Calculated properties

Crystal & Space group & Case & Theory & Remark & Surface energy σ [J m-2] \\
\hline
RuMnP$_2$ & #31 & (100)-oriented surface, slab thickness = 8.9 Å & DFT (PBEsol) & doubtful & 2.1 \\
Fe$_6$LiGe$_4$ & #166 & (0001)-oriented surface, slab thickness = 6.4 Å & DFT (PBEsol) & - & 1.8 \\
Mo$_3$W$_2$Ta & #35 & (010)-oriented surface, slab thickness = 9.0 Å & vdW-DF-cx & doubtful: it includes the strain energy of another functional's geometry & 3.5 \\
layered LiMoO2 & R-3m & (11-20) surface, 8.3 Å film & PET-MAD-S 1.6 (machine-learned potential) & - & 1.5 \\